Computed values

We ran optB88-vdW//PBE0-D3(BJ) on the gas-phase reaction Al(CH2CHCH2)(CH3)2 → Al(CH3)2 + CH2CHCH2 (remark: not checked against measurements) and found that its reaction enthalpy ΔrH at T = 298 K is 265.5 kJ mol⁻¹.
When the gas-phase oxidative addition MoCp2 + H2 → MoH2Cp2 is calculated with PW6B95-D3(BJ)//ωB97X-D3(BJ) (remark: the same calculation in ωB97M-V missed its lab check on transition metals' reaction enthalpies), the enthalpy change of the reaction at 298 K is -112.7 kJ mol⁻¹.
We ran rev-vdW-DF2//PBE0-D3(BJ) on the gas-phase reaction CH3NC(CH3)NCO → CH3C(N)NCO + CH3 (remark: not checked against measurements) and found that its reaction enthalpy ΔrH at T = 298 K is 336.7 kJ mol⁻¹.
We ran ωB97M-V//PBE0-D3(BJ) on the gas-phase reaction SiH3(NiPr2) + H2O → SiH2(NiPr2)(OH) + H2 and found that its reaction enthalpy ΔHr at T = 298 K is -97.2 kJ mol⁻¹, its reaction free energy at 298 K and 1 bar is -86 kJ mol⁻¹, its reaction free energy at 500 K and 1 bar is -79 kJ mol⁻¹ and its reaction free energy at 700 K and 1 bar is -72 kJ mol⁻¹.